Simulation summary

Formula & Space group & Case & Theory & Remark & ω$_{max}$(Γ) [1/cm] & observed \\
\hline
WMoO6 & R3m & - & AM05 & without LO-TO splitting & 1039 & - \\
Al2Se2ClBr & Cm & on the lattice of Al2Te2ClBr & rVV10 & without LO-TO splitting & 512 & - \\
ZnPbP2 & I-42d & +3% biaxial strain in the (001) plane & DFT (LDA) & without LO-TO splitting & 333 & - \\
Mo$_{2}$Si$_{3}$Ti & Amm2, No. 38 & - & DFT (r2SCAN) & without LO-TO splitting & 399 & - \\
YNbO4 & P2/c & +2.4% uniaxial strain along [100] & hybrid DFT (HSE06) & without LO-TO splitting & 814 & unstrained YNbO4 (M fergusonite (monoclinic), C2/c): highest zone-centre phonon = 832 cm⁻¹ (Raman-active modes only, Raman spectroscopy) \\
Ti2GaN & R-3m & at 10 GPa & DFT-PBEsol & without LO-TO splitting & 653 & - \\
Cl$_{2}$FLa & P6$_{3}$/mmc, No. 194 & - & r2SCAN+D3(BJ) & without LO-TO splitting & 339 & - \\
Ba2Ca2Au4As3P & Cm & at 2 GPa & PET-MAD-S 1.6 (machine-learned potential) & without LO-TO splitting & 257 & - \\